DFT results

## a (10-12) grain boundary in Ru with C in hole 1 and S for its roomy atom
r2SCAN results
excess free volume: 1.42 angstrom
grain boundary specific resistivity: 0.871 fΩ m²

## F hopping along Si³⁺-O-Si⁴⁺ at a Si(110)/SiO2 interface, model C (across 6: Si-O-Si 133°) with charge -1
PET-MAD (a learned potential) results
migration barrier Em: 1.78 eV

## a Σ9(221) grain boundary in Cu with C in hole 3
PET-MAD (a learned potential) results
segregation energy per point defect: -0.29 eV
excess free volume: 0.397 angstrom

## (11-22) ruthenium grain boundary with oxygen in interstice 1 and the host atoms removed from the spacious site and the compressed site
r²SCAN (VASP, on a learned potential's structure, cutoff ev: 450, mesh ang: 32, semicore: True) results
segregation energy per point defect: -1.28 eV

## interstitial Sb in the amorphous film of an a-Ti0.50Si0.50/Si contact (site 2, 3 Ti and 6 Si neighbors, wide sample 7)
r²SCAN (VASP, relaxed, k points: 3, spin orbit: False) results
energy of segregation from the bulk: -0.51 eV
electron Schottky barrier shift ΔφBn: 0.043 eV
volume increase due to the dopant: 20.9 Å3

## P hopping along Ge(for Si³⁺)-O-Si³⁺ at a Si(111)/SiO2 interface, model A (across 36: Si-O-Si 152°)
HSE06 (CP2K, on a learned potential's structure, spin orbit: False) results
form. energy w.r.t. the atom in c-Si: 2.10 eV

## silicon contacted by amorphous Ti0.50Si0.50 (wide sample 6) with the Si atom at site 5 of plane 1 (first neighbours: 1 Ti, 4 Si) replaced by P
HSE06 (VASP, unrelaxed) results
energy of segregation from the bulk: -0.48 eV
electron Schottky barrier shift ΔφBn: -0.118 eV

## Cu Σ7(123) GB with interstitial S at site 3 and substitutional C at the compressed site (2× supercell)
r²SCAN (our DFT code, on a learned potential's structure, coarse mesh) results
segregation energy per point defect: -0.73 eV
grain boundary formation energy: 0.48 J m-2

## O/Pt(111) system after a total O2 exposure of 100 L at T = 300 K
kinetic Monte Carlo on the mean of r²SCAN and BEEF-vdW results
remark: a saddle wasn't confirmed
oxygen coverage: 0.02 ML

## As_Si at the a-Ti0.62(Si,Ge)0.38/Si0.5Ge0.5 contact (sample 2, plane 2, site 3, neighbors: 1 Ti, 2 Ge, 2 Si)
HSE06 (VASP, unrelaxed, k points: 2) results
energy of segregation from the bulk: -0.65 eV
electron Schottky barrier shift ΔφBn: -0.270 eV

## Se_Si in the film at the a-Ti0.50Si0.50/Si interface (sample 8, site 13, neighbors: 6 Ti, 1 Si)
r²SCAN (VASP, unrelaxed, cutoff ev: 450, datasets: semicore, k points: 2) results
energy of segregation from the bulk: -2.44 eV
electron Schottky barrier shift ΔφBn: -0.027 eV

## Σ9(114) tungsten bicrystal with boron occupying grain-boundary interstice 1
r²SCAN (our DFT code, on a learned potential's structure, coarse mesh) results
segregation energy per point defect: -3.97 eV
grain boundary formation energy: -0.35 J m-2

## a Σ19(116) grain boundary in Mo with S in hole 2
r²SCAN (our DFT code, on a learned potential's structure, lead ang: 30, mesh ang: 28, transmission mesh ang: 130) results
grain boundary specific resistivity: 1.161 fΩ m²

## atomic oxygen on a +0.5% strained Fe(110) surface
HSE06 (our DFT code, free layers: 2, layers: 4) results
O adatom adsorption energy (1/4 ML): -3.81 eV
Δφ(θ = 1/4 ML): 0.44 eV

## oxygen on a monolayer of Pd on Pd on Ru(0001) at +1.2% strain
the mean of r²SCAN and BEEF-vdW results
O adatom adsorption energy (1/4 ML): -0.97 eV
E_ads(O) from 1/4 to 1/2 ML: -0.37 eV
adsorption energy E_ads of the O added between 1/2 and 1 ML: 0.9 eV
Δφ(θ = 1/4 ML): 0.59 eV
out-of-plane O vibration frequency at 1/4 monolayer: 445 cm⁻¹
layer inversion energy for the two outermost layers under adsorbed oxygen: 0.00 eV per atom

## a-Ti0.50Si0.50/Si interface model 6 with B_Si in plane 3 (site 3, 4 Si in the first shell)
r2SCAN results
volume increase due to the dopant: -10.8 Å3
residual energy after dopant removal: 0.00021 eV
magnitude of the irreversible volume change left after dopant removal: 0.15 Å3

## O/Mo(110) system after a total O2 exposure of 114 L at T = 400 K
kinetic Monte Carlo on r²SCAN (VASP, runs: 128) results
oxygen coverage: 0.78 ML

## B_Ge substitutional defect with 3 Ti, 2 Ge and 1 Si neighbours in the a-Ti0.33(Si,Ge)0.67 contact layer on Si0.5Ge0.5 (site 5 of sample 4)
HSE06 + SOC results
energy of segregation from the bulk: 0.01 eV
electron Schottky barrier shift ΔφBn: 0.028 eV

## a (10-12) grain boundary in Ru
r²SCAN (CP2K, on a learned potential's structure, mesh ang: 28, transmission mesh ang: 130) results
grain boundary specific resistivity: 0.545 fΩ m²

## substitutional Ga on Si site 3 of plane 5, with 4 Si nearest neighbors, in wide sample 3 of an amorphous Ti0.50Si0.50 contact to Si
HSE06 (our DFT code, unrelaxed, k points: 2) results
energy of segregation from the bulk: -0.94 eV
electron Schottky barrier shift ΔφBn: 0.471 eV

## atomic oxygen on a -2% strained Cu(111) surface
BEEF-vdW (Quantum ESPRESSO, free layers: 2, k points: 16, layers: 6) results
O adatom adsorption energy (1/4 ML): -1.33 eV
Δφ(θ = 1/4 ML): 1.06 eV

## O/Nb(110) system after a total O2 exposure of 300 L at T = 600 K
kinetic Monte Carlo on PET-MAD (a learned potential) results
oxygen coverage: 0.96 ML

## Σ19(331) boundary in rhodium with fluorine replacing the host atom at the spacious site
r²SCAN (our DFT code, on a learned potential's structure, coarse mesh) results
segregation energy per point defect: -2.47 eV
grain boundary formation energy: -1.21 J m-2

## W Σ3(112) GB + P (interstitial, site 2)
r²SCAN (CP2K, on a learned potential's structure, mesh ang: 28, transmission mesh ang: 130) results
grain boundary specific resistivity: 1.742 fΩ m²

## W Σ3(112) GB with interstitial H (site 3) and substitutional P (small-volume site)
r²SCAN (VASP, on a learned potential's structure, cutoff ev: 450, mesh ang: 32, semicore: True) results
segregation energy per point defect: -0.46 eV
grain boundary formation energy: -0.34 J m-2

## F2(HO)Si-OSiH3
ωB97M-V (Psi4) results
ΔE for the reaction with a CF radical: -1.542 eV

## As_Si in the film at the a-Ti0.50Si0.50/Si interface (sample 7, site 1, neighbors: 3 Ti, 2 Si)
HSE06 + SOC results
energy of segregation from the bulk: -1.15 eV
electron Schottky barrier shift ΔφBn: -0.06 eV

## P substituting for Ge in plane 4 (site 3, 1 Ge and 3 Si neighbors) at the a-Ti0.50(Si,Ge)0.50/Si0.5Ge0.5 interface, sample 2
r2SCAN results
volume increase due to the dopant: 0.194 Å3
residual energy after dopant removal: 0.0044 eV
magnitude of the irreversible volume change left after dopant removal: 1.3 Å3

## AlH insertion into H3CH2Si-OCH3
CCSD(T) at the basis limit results
complex binding energy: 49.46 kJ/mol
insertion barrier ΔE‡: 1.63 kJ/mol
reaction energy E_rxn: -149.66 kJ/mol

## elementary silicon diffusion step along the O–Si⁴⁺–O linkage in model A of the Si(001)–SiO2 boundary (around site 16, Si–O–Si = 140° and 162°)
HSE06 (VASP, on relaxed structures) results
net energy change on hopping: 1.14 eV

## oxygen-decorated Σ17(530) boundary in copper (second structure, solute inserted in cavity 1)
r²SCAN (CP2K, on a learned potential's structure, mesh ang: 28, transmission mesh ang: 130) results
grain boundary specific resistivity: 0.503 fΩ m²

## magnesium jump along the O–Sn–O linkage, where tin replaces Si⁴⁺, around site 20 in model A of the Si(110)–SiO2 interface (Si–O–Si bond angles 139° and 135°)
HSE06 (CP2K, on relaxed structures) results
form. energy w.r.t. the atom in c-Si: -6.39 eV